* OH-covered amorphous SiO₂ (4.1 nm⁻²), etch step (*O)3SiF + HF(g) → (*O)2SiF2 + *OH (HF breaking the Si-O back bond), at a site where one Si atom starts bonded to F at 1.58, O at 1.60, O at 1.61, O at 1.63 Å, 1.45 nm² cell: r2SCAN+rVV10 (remark: one patch of a glass that a learned potential made; one site of one small amorphous model; the reference surface relaxed to a lower form; the surface is metastable, as it has a lower form) Si-F separation at the saddle point (bond formed in the reaction) 1.93 Å, O-H separation at the saddle point (bond formed in the reaction) 1.15 Å, fluorine-hydrogen distance in the transition-state geometry, for the bond that breaks 1.21 Å, silicon-oxygen distance in the transition-state geometry, for the bond that breaks 1.78 Å, lower bound for the TS imaginary mode (magnitude) 698 cm⁻¹